Simulation summary

According to HSE06, H₄KPd₂Rb₃ (#38) (-1.6% uniaxial strain along [010]) has a minimum optical phonon frequency ω_min at the Γ point (imaginary modes negative) of 43.15 cm^-1.
At the LDA level, AuNiYZn (#160) shows a minimum optical phonon frequency ω_min at the Γ point (imaginary modes negative) of 93.93 cm^-1.
At the PBEsol level, CoMn₃Ni₄ (#123) (+2.4% uniaxial strain along [110]) (remark: not the ground state) shows a minimum optical phonon frequency ω_min at the Γ point (imaginary modes negative) of 90.63 cm^-1.
According to rVV10, O₃PdTe (#11) has a minimum optical phonon frequency ω_min at the Γ point (imaginary modes negative) of 85.50 cm^-1.